Simulation summary

Compound; Symmetry; Case; Method; Remark; Result
Ag12AuIn3; P4/mmm; -; DFT (r2SCAN); -; density of states within about 0.4 eV of the Fermi level 0.298 states/eV per atom
PbIn₂CaCl₆; R3; -; PET-OMAD-S (machine-learned potential); without LO-TO splitting; highest zone-center phonon frequency 239 cm⁻¹
ordered Hf₁.₅Ti₀.₅BiAs; P-6m2; -; vdW-DF-cx; doubtful: it includes the strain energy of another functional's geometry; energy relative to the P3m1 order 1.738 meV/atom
TmCsO₂; R-3m; on the lattice of RbTmO2; OFR2; -; net magnetic moment 0.50 μB per atom
ordered Al₃Te₃.₅Se₀.₅; Pm; at 0.5 GPa; r2SCAN+D3(BJ); -; "lattice constant a 6.965 Å; lattice constant b 3.947 Å; lattice constant c 13.43 Å; density 5.181 g/cm³; mean distance to the nearest neighbour 2.665 Å; shortest distance from Al to its first shell of neighbours 2.536 Å"
Al₄CuTa₅; P4/mmm; -; SevenNet-l3i5 (machine-learned potential); -; "shear modulus (Hill average) 35.04 GPa; Young's modulus (Hill average) 98.24 GPa; elastic constant C11 209.8 GPa; elastic constant C12 149.4 GPa; elastic constant C13 140.6 GPa; elastic constant C33 221.2 GPa"
HfZnN₂; I4₁/amd; -; DFT-PBEsol; -; formation energy -1.07 eV per atom
Hg4SSe3; Amm2; -; SG4; -; calculated band gap 0.00 eV
VCl3; C2/c; at 2 GPa; HSE06+D3(BJ); -; net magnetic moment 0.50 μB per atom
Pt₃Fe₈Mn; Pmmm; -; DFT (r2SCAN); "not the ground state; doubtful: it relaxed to a cell whose proportions differ from the given one's by over 8%; without LO-TO splitting"; highest zone-center phonon frequency 278 cm⁻¹
TiRh3B; Pm-3m; -; DFT (r2SCAN); -; bulk modulus 237 GPa
Zr₂SnSrO₆; R3; at 8 GPa; DFT (r2SCAN); -; volume 13.5 Å³ per atom
AgLuS₂; I4₁md; -; DFT (r2SCAN); -; mean electron effective mass 0.28 electron masses
NiPtTi₂Si₂; R3m; -; DFT (LDA); -; mean electron effective mass 2.85 electron masses
Ti2RuNi2Ga5; P4/mmm; -; PET-OMat-S (machine-learned potential); -; "shear modulus (Hill average) 59.97 GPa; Young's modulus (Hill average) 156.7 GPa; elastic constant C11 192.2 GPa; elastic constant C12 99.45 GPa; elastic constant C13 111.9 GPa; elastic constant C33 181.6 GPa"
Hf3Mo2C2N3; R3m; at 2.5 GPa; DFT (LDA); -; density of states within about 0.2 eV of the Fermi level 0.381 states/eV per atom
Sn₃Pb₃S₄Se₂; P3m1; -2% uniaxial strain along [11-20]; MACE-MPA-0 (machine-learned potential); -; "energy relative to the unstrained cell 1.423 meV/atom; uniaxial stress, positive in tension -0.828 GPa"
wolframite-type NbScO₄; P2/c; -; DFT (r2SCAN); -; mean distance from the Sc site to its 8 nearest neighbours 2.389 Å
Sc2GaSb; Cmcm; -3.6% uniaxial strain along [001]; DFT (r2SCAN); -; mean transverse strain 1.024 %
Al₂Ni₅U; I4/mmm; -; DFT (r2SCAN); -; "density of states within about 0.2 eV of the Fermi level 0.604 states/eV per atom; spin polarisation near the Fermi level 54.68 %; largest spin moment on one atom 1.834 μB"
Lu₃CP; Cmcm; on the lattice of Sc3CP; r2SCAN+SOC; -; density of states within about 0.2 eV of the Fermi level 0.593 states/eV per atom
α-Cu₄Ti; -; -; mBEEF; -; density of states within about 0.2 eV of the Fermi level 0.478 states/eV per atom
Ni₂Pt₇; P-31m; no spin; DFT (LDA); -; density of states within about 0.4 eV of the Fermi level 1.722 states/eV per atom
Ni₂PtMo₆; P-3m1; -; PET-OMat-S (machine-learned potential); -; volume 14.9 Å³ per atom